Compound & Case & Theory & Remark & ¹⁷O NMR quadrupolar coupling parameter C_Q [MHz] \\
\hline
low-density a-InGaZnO$_4$ model with ρ = 5.24 g·cm⁻³ & O atom (bonded to 1 In and 2 Ga; 3.13 Å from the defect) at an O vacancy holding two H (charge +2; as one H on metal and a hydroxyl; the missing O was bonded to 2 In and 2 Zn; nearest metals In at 2.0 Å, In at 2.2 Å, Zn at 2.2 Å, Zn at 2.3 Å and Ga at 3.4 Å) & LAK on r²SCAN geometries & such values missed their lab check; a learned potential made the glass & 4.62 \\